DFT results

Calculations on LaNiAgAl5 (space group Imm2, no. 44) with r²SCAN yield a C44 of 45.9 GPa, a C55 of 59.7 GPa and a C66 of 73.1 GPa.
With r²SCAN, we obtain for SrPdAgAs2 (space group P4/nmm, no. 129) a hyperbolic bandwidth of 0.00 eV and a mean imaginary part of the interband dielectric function from 800 to 2500 nm of 29.
With r²SCAN, we obtain for Y2Ru2Ge (space group C2/c) a bulk modulus K of 116 GPa.
Calculations on K3Pt2O6 (space group R-3, no. 148) with r²SCAN yield a Fermi-level DOS including spin-orbit effects of 0.20 per eV per atom and a SOC-corrected cohesive energy of 3.90 eV per atom.
With r²SCAN+rVV10, we obtain for C13H12N4O3S (space group P2_1/m, no. 11) a conduction-band effective mass of 22.00 m0.
With r²SCAN, we obtain for Ni2SnBi (space group Pmmn) a C11 of 171 GPa, a C12 of 83.7 GPa, a C13 of 86.8 GPa, a C22 of 174 GPa, a C23 of 82.5 GPa and a C33 of 163 GPa.
With r²SCAN, we obtain for Sc13Ni6In (space group R-3m) a N(E_F) of 0.93 per eV per atom.
With r²SCAN, we obtain for Ni3ZrS3 (space group R-3, no. 148) a net spin moment of 0.00 μ_B/atom.
Calculations on PuH2Br6 (space group C2/c, no. 15) with r²SCAN+rVV10 yield an E above hull of 36 meV/atom, a cohesion energy of 2.88 eV per atom, a volumetric mass density of 4.66 g/cm^3 and a formation enthalpy with spin-orbit coupling of -0.969 eV per atom.
Calculations on C20H20Cl2CoN4O10 (space group P-1) with r²SCAN+rVV10 yield an average QTAIM charge of N of -1.33 e, an average QTAIM charge of H of 0.20 e, an average QTAIM charge of Co of 1.42 e, an average QTAIM charge of C of 0.21 e, an average QTAIM charge of O of -1.09 e and an average QTAIM charge of Cl of 3.31 e.
Calculations on Ni3AuBi8 (space group R-3, no. 148) with r²SCAN yield a plasma frequency ω_p of 3.77 eV, a √⟨v_F²⟩ of 5.55 ×10⁵ m/s, a bulk resistivity × electron mean free path of 20.3 ×10⁻¹⁶ Ω m², a plasma frequency along the direction where it is lowest of 3.71 eV, an ω_p,max of 3.80 eV and a ρ_0λ along the best axis of 20.1 ×10⁻¹⁶ Ω m².
Calculations on NbV2C (space group Cmcm, no. 63) with r²SCAN yield a (ρλ)_max (worst transport axis) of 14.2 ×10⁻¹⁶ Ω m².
Calculations on La7C2Bi3 (space group Cmmm, no. 65) with r²SCAN+rVV10 yield an interband part of Im ε(ω) at a photon energy of 3 eV of 15 and an interband part of Im ε(ω) at a photon energy of 5 eV of 8.9.
Calculations on α-Ta5Si3 with r²SCAN yield an average Bader volume per Ta atom of 15.1 Å³ and an average Bader volume per Si atom of 17.0 Å³.
With r²SCAN, we obtain for C2H2BrN3Zn (space group P21/c) an E_g (r2SCAN, no SOC) of 4.84 eV.
With r²SCAN, we obtain for Y4MgIr (space group F-43m, no. 216) an interband part of Im ε(ω) at a photon energy of 0.5 eV of 71, an interband part of Im ε(ω) at a photon energy of 0.75 eV of 40, an interband part of Im ε(ω) at a photon energy of 1 eV of 39, an interband part of Im ε(ω) at a photon energy of 1.25 eV of 27, an interband part of Im ε(ω) at a photon energy of 1.5 eV of 20 and an interband part of Im ε(ω) at a photon energy of 2 eV of 19.
Calculations on Hf3GeO8 (space group I-42m, no. 121) with r²SCAN yield a number of electrons in occupied 5d states per Hf atom of 1.6, a hafnium 5d band centre (filled states only, valence band top at zero) of -3.33 eV, a number of electrons in occupied 4s states per Ge atom of 0.6, a germanium 4s band centre (filled states only, valence band top at zero) of -7.10 eV, a number of electrons in occupied 4p states per Ge atom of 0.9 and a germanium 4p band centre (filled states only, valence band top at zero) of -4.35 eV.
Calculations on MgPd5 (space group C2/m) with r²SCAN yield a L* value of 83, an a* of 1, a b* of 4 and a C*_ab of 4.
With r²SCAN shifted to the HSE06 gap, we obtain for CaNbSi2O7 (space group C2, no. 5) a zero-frequency electronic refractive index of 1.81, a high-frequency dielectric constant of 3.28, a refractive index at 589 nm of 1.93, a static electronic birefringence of 0.055, a birefringence at 589 nm of 0.069 and a photon energy at which the direct absorption coefficient reaches 1 μm⁻¹ of 2.32 eV.
With r²SCAN, we obtain for LaAl4 (space group I4/mmm) a L* value of 81, an a* of 4, a b* of -4 and a C*_ab of 6.
Calculations on LaNiO2(O2) (space group P-1, no. 2) with r²SCAN+U yield an E_f of -1.90 eV per atom.
With r²SCAN, we obtain for Sm2ZrS5 (space group Pnma, no. 62) a bulk/shear modulus ratio of 1.88, a speed of longitudinal sound waves of 5.26 km s⁻¹, a transverse sound velocity of 2.93 km s⁻¹, a Debye-averaged speed of sound of 3.26 km s⁻¹, a θ_Debye of 352 K and a minimum lattice thermal conductivity of 0.81 W/(m K).
Calculations on DyErGeCl2 (space group P3m1, no. 156) with r²SCAN+rVV10 shifted to the HSE06 gap yield a zero-frequency electronic refractive index of 3.45, a high-frequency dielectric constant of 11.9, a refractive index at 589 nm of 2.33, a static electronic birefringence of 1.139, a birefringence at 589 nm of 0.946 and a photon energy at which the direct absorption coefficient reaches 1 μm⁻¹ of 0.91 eV.
Calculations on InBO3 (space group Pnma, no. 62) with r²SCAN yield an average Bader volume per In atom of 11.4 Å³, an average Bader volume per B atom of 1.5 Å³ and an average Bader volume per O atom of 13.7 Å³.